isolated Ru adatom at the A step of stepped Ru(0001), the step having a square microfacet and Ge in every third edge site | RPBE (remark: the same calculation in r2SCAN+rVV10 missed its lab check on barriers; functionals disagree on its spin; the added element's arrangement is assumed) | step-descent barrier by exchange, from the upper step edge: 0.557 eV | Ehrlich–Schwöbel barrier via atomic exchange (saddle-point energy at the step minus that on the terrace): 0.081 eV
isolated Au(ads) at step B (triangular microfacet) of Co(0001) | RPBE (remark: the same calculation in r2SCAN+rVV10 missed its lab check on barriers; a lower route may have been missed) | step-descent barrier by exchange, from the upper step edge: 0.490 eV